We ran r²SCAN on double perovskite WCaBa$_2$O$_6$ (space group Fm$\bar{3}$m, no. 225) and found that its mean atoms-in-molecules (AIM) basin volume for Ba is 23.1 Å^3, its mean atoms-in-molecules (AIM) basin volume for Ca is 10.7 Å^3, its mean atoms-in-molecules (AIM) basin volume for W is 8.4 Å^3 and its mean atoms-in-molecules (AIM) basin volume for O is 13.8 Å^3.
When AlTi$_4$N$_2$ (space group Cmcm, no. 63) is calculated with r²SCAN, the ρ × λ (worst axis) is 44.1 ×10⁻¹⁶ Ω m².
When BiAu$_4$Ba$_2$Sb$_3$ (space group P$\bar{4}$m2, no. 115) is calculated with r2SCAN+rVV10, the ρ is 10.1 g/cm³.
When Na3ScAl2Se6 (space group C2/m) is calculated with r²SCAN, the Al–Se nearest-neighbor distance is 2.59 Å, the Sc–Se nearest-neighbor distance is 2.71 Å and the Na–Se nearest-neighbor distance is 2.91 Å.
We ran r²SCAN on TiRh (space group Cmmm) and found that its perceptual lightness L* is 77, its a* is 5, its yellowness (b*) is 3 and its CIELAB chroma C* is 6.
When BiZnAu$_5$ (space group P4/mmm, no. 123) is calculated with r²SCAN, the compression modulus is 110 GPa.
When Sn$_2$Au$_9$Sr$_3$ (space group Immm, no. 71) is calculated with r²SCAN, the EFG tensor eigenvalue V$_{zz}$ for Sn is -9.58 ×10²¹ V/m² and the asymmetry parameter of the electric field gradient at Sn is 0.63.
We ran r²SCAN on InAuAgPd (space group F$\bar{4}$3m, no. 216) and found that its D(E$_F$) is 0.31 per eV per atom.
When In$_2$AuBa$_2$ (space group Amm2, no. 38) is calculated with r²SCAN, the 5p orbital population per Ba atom (occupied states) is 6.0, the barycentre of the filled part of the Ba 5p band referenced to the Fermi energy is -13.92 eV, the 5d orbital population per Au atom (occupied states) is 9.8, the barycentre of the filled part of the Au 5d band referenced to the Fermi energy is -4.41 eV, the 5s orbital population per In atom (occupied states) is 1.6 and the barycentre of the filled part of the In 5s band referenced to the Fermi energy is -5.10 eV.
We ran r²SCAN on Mg4Pd2Cu (space group R-3m) and found that its width of the hyperbolic region is 0.00 eV and its interband ε$_2$ averaged over 800–2500 nm is 44.
When suredaite (SnPbS$_3$) is calculated with r2SCAN+rVV10, the 6s orbital population per Pb atom (occupied states) is 1.9, the DOS-weighted average of E − E$_{VBM}$ over occupied Pb 6s states is -6.84 eV, the 6p orbital population per Pb atom (occupied states) is 1.5, the 5s orbital population per Sn atom (occupied states) is 1.2, the DOS-weighted average of E − E$_{VBM}$ over occupied Sn 5s states is -8.14 eV and the 5p orbital population per Sn atom (occupied states) is 2.0.
When BiAu$_2$Dy$_5$ (space group I4/mcm, no. 140) is calculated with r²SCAN, the number of electrons per f.u. not assigned to any atom is 0.11.
When Al$_2$PdRhTi$_2$ (space group P$\bar{6}$m2, no. 187) is calculated with r²SCAN, the B is 144 GPa.
When GaZnAu$_2$Mg (space group P3m1, no. 156) is calculated with r²SCAN, the compression modulus is 94 GPa.
When Cs$_5$P$_2$I (space group I4/mcm, no. 140) is calculated with r2SCAN+rVV10, the formation energy per atom is -0.78 eV/atom.
We ran r²SCAN on Bi$_2$NiY (space group P4/nmm, no. 129) and found that its avg. Bader charge (Y) is 1.65 e, its avg. Bader charge (Ni) is -0.46 e and its avg. Bader charge (Bi) is -0.60 e.
When Bi$_2$La$_4$N (space group I4/mmm, no. 139) is calculated with r2SCAN+rVV10, the modulus of the La atomic spin moment with SO coupling is 0.12 Bohr magnetons and the net spin moment with SOC is 1.76 μB per formula unit.
When CrNaRb$_2$O$_4$ (space group P2$_1$, no. 4) is calculated with r2SCAN+U, the chromium site moment is 0.77 Bohr magnetons.
When Sc5Sb2 (space group Cmcm) is calculated with r²SCAN, the DOS at the Fermi level (SOC included) is 0.88 per eV per atom.
When UScMg$_2$O$_6$ (space group R3, no. 146) is calculated with r2SCAN+U, the m$_e$* in the ab plane is 11 m_e and the m$_e$*[001] is 5.9 m_e.
We ran r2SCAN+U on MnNiTeO$_6$ (space group P4$_2$nm, no. 102) and found that its linear pressure coefficient of E$_g$ is 14.6 meV/GPa, its calculated volume deformation potential of the band gap a$_V$ is -2.99 eV, its calculated rate of change of the minimum vertical gap with the natural logarithm of volume is -4.35 eV, its logarithmic derivative of the magnetic moment with respect to volume is 0.32 and its B is 205 GPa.
When CoSrRbH$_6$ (space group F$\bar{4}$3m, no. 216) is calculated with r²SCAN, the average electron effective mass is 0.99 m_e.
We ran r²SCAN on Sr3Mg7Ga4 (space group C2/m) and found that its formation energy per atom is -0.29 eV/atom.
When TiZrN$_2$ (space group I4$_1$/amd, no. 141) is calculated with r²SCAN, the volume-normalized absorption cross section of a small nanosphere in water (400–700 nm) is 50 μm²/μm³ and the volume-normalized absorption cross section of a small nanosphere in water (700–1350 nm) is 1.3 μm²/μm³.
We ran r²SCAN on ZrCoRbS$_3$ (space group P2$_1$/m, no. 11) and found that its magnetic moment is 0.00 Bohr magnetons per atom.
We ran r²SCAN on SrNaP$_3$O$_9$ (space group P$\bar{1}$, no. 2) and found that its energy above the convex hull is 0.0 meV/atom, its atomization energy per atom is 5.38 eV/atom and its ρ is 3.13 g/cm³.
When Ce2AgO2S2 (space group P-3m1) is calculated with r²SCAN, the EFG tensor eigenvalue V$_{zz}$ for S is 5.94 ×10²¹ V/m², the asymmetry parameter of the electric field gradient at S is 0.00, the magnitude of the S quadrupole coupling constant is 9.96 MHz and the highest nuclear quadrupole resonance frequency of sulfur is 4.98 MHz.
When MoVSi (space group P$\bar{6}$2m, no. 189) is calculated with r²SCAN, the formation energy per atom is -0.43 eV/atom.
When Zr4InSi (space group P4/mcc) is calculated with r²SCAN, the plasma frequency ω$_p$ is 3.08 eV, the square root of the mean-square Fermi velocity is 3.09 ×10⁵ m/s, the electrical resistivity times electron MFP is 17.3 ×10⁻¹⁶ Ω m², the lowest plasma frequency ω$_p$ is 2.89 eV, the largest intraband plasma frequency is 3.44 eV and the ρλ product along the best axis is 14.9 ×10⁻¹⁶ Ω m².
We ran HSE on TmNdS$_3$ (space group P2$_1$/m, no. 11) (remark: 4f levels left out) and found that its calculated VBM–CBM gap is 1.39 eV.
We ran r²SCAN on Al$_4$MnZnSe$_8$ (space group C2, no. 5) and found that its valence-band separation E$_{v1}$ − E$_{v2}$ within the VBM spin channel is 0.05 eV.
We ran r²SCAN on AuTbGe (space group P6$_3$mc, no. 186) and found that its volume-normalized absorption cross section of a small nanosphere in water (400–700 nm) is 12 μm²/μm³ and its volume-normalized absorption cross section of a small nanosphere in water (700–1350 nm) is 1.8 μm²/μm³.